First-principles data

Calculations on NH<sub>2</sub> on Al/Cu-terminated θ-CuAl<sub>2</sub>(101) with rev-vdW-DF2 yield a nearest surface Al distance from adsorbate N of 1.88 Å, a nearest surface Cu distance from adsorbate N of 2.08 Å and an intramolecular N–H bond length of the adsorbed species of 1.02 Å.
Calculations on N(CH<sub>3</sub>)<sub>3</sub> on Al-terminated NiAl(100) with rev-vdW-DF2 yield a nearest surface Al distance from adsorbate N of 2.19 Å and an intramolecular C–N bond length of the adsorbed species of 1.49 Å.
With rev-vdW-DF2, we obtain for N(CH<sub>3</sub>)<sub>2</sub> on Al/Rh-terminated RhAl(110) at an initial Al adatom coverage of 11.9 × 10¹⁴ cm⁻² (supercell area of 1.01 nm²) a nearest surface Al distance from adsorbate N of 2.01 Å, an intramolecular C–H bond length of the adsorbed species of 1.10 Å and an intramolecular C–N bond length of the adsorbed species of 1.48 Å.
Calculations on Al(N(CH3)2)3I adsorbed on Al/Cu-terminated η2-CuAl(001) (axes b < c < a) with rev-vdW-DF2 yield a nearest surface Al distance from adsorbate N of 2.05 Å, a d<sub>max</sub>(Al-N) within the adsorbate of 1.98 Å, an intramolecular C–N bond length of the adsorbed species of 1.50 Å and an intramolecular Al–I bond length of the adsorbed species of 2.61 Å.